Calculated properties

compound, symmetry, method, result
tetragonal La2Pd3ZnGa4 intermetallic, P-4m2, r2SCAN, Im ε_inter at ħω = 3 eV 6.8; Im ε_inter at ħω = 5 eV 6.8
orthorhombic HfSn2 intermetallic, Fddd, r2SCAN, Im ε_inter at ħω = 0.5 eV 33; Im ε_inter at ħω = 0.75 eV 40; Im ε_inter at ħω = 1 eV 27; Im ε_inter at ħω = 1.25 eV 23; Im ε_inter at ħω = 1.5 eV 28; Im ε_inter at ħω = 2 eV 23